DFT results

r2SCAN meta-GGA run on Y2NiAs2 (space group P63/mmc) finished: states at the Fermi level per eV per atom of its element (Y 4d) = 0.35, states at the Fermi level per eV per atom of its element (Ni 3d) = 0.25, states at the Fermi level per eV per atom of its element (As 4s) = 0.001, states at the Fermi level per eV per atom of its element (As 4p) = 0.072
r2SCAN meta-GGA run on La₃GaGe (space group Pmmn) finished: states at the Fermi level per eV per atom of its element (La 5d) = 0.78, states at the Fermi level per eV per atom of its element (La 4f) = 0.082, states at the Fermi level per eV per atom of its element (Ga 4s) = 0.020, states at the Fermi level per eV per atom of its element (Ga 4p) = 0.28, states at the Fermi level per eV per atom of its element (Ge 4s) = 0.019, states at the Fermi level per eV per atom of its element (Ge 4p) = 0.15
r2SCAN meta-GGA run on Cr₃Pd₁₂Cu (space group P4/mmm) finished: states at the Fermi level per eV per atom of its element (Cr 3d) = 1.73, states at the Fermi level per eV per atom of its element (Pd 4d) = 1.21, states at the Fermi level per eV per atom of its element (Cu 3d) = 0.31
r2SCAN+rVV10 run on BiInS₂ (space group C2/c) finished: states at the Fermi level per eV per atom of its element (Bi 6s) = 0.023, states at the Fermi level per eV per atom of its element (Bi 6p) = 0.44, states at the Fermi level per eV per atom of its element (In 5s) = 0.010, states at the Fermi level per eV per atom of its element (In 5p) = 0.008, states at the Fermi level per eV per atom of its element (S 3p) = 0.028